DFT results

sillimanite (Al2SiO5), Co-for-Al substitution (Co(Al)), at (0, 0, 0), Wyckoff 4a / r²SCAN with HSE06 band edges / transition level above valence band (+1/0) 1.24 eV / transition level below conduction band (+1/0) 5.83 eV / transition level above valence band (0/-1) 3.44 eV / transition level below conduction band (0/-1) 3.63 eV
MoSbOF9 (space group P2_1/c, monoclinic), (10-1) facet, terminated by O over F, F (out of SbF2), Mo, 2 F, F, F, F, F, O, SbF (out of SbF2), F, SbF2 and Mo / r²SCAN+rVV10 / outer atoms move out from slab middle (O) -0.09 Å
cubic strontium titanium oxide (space group Pm-3m, cubic), Mo-for-Sr substitution (Mo(Sr)) / r²SCAN with HSE06 band edges (remark: further charges may be stable; The perfect crystal gains by a distortion that a defect or a carrier set off in another calculation, so it is probably unstable at 0 K, and these numbers are for the undistorted form) / emission width at 300 K (hole capture at charge +3) 0.60 eV
Ag3BiO4 (space group P-43n, cubic) / r2SCAN meta-GGA / formation energy -0.4 eV/atom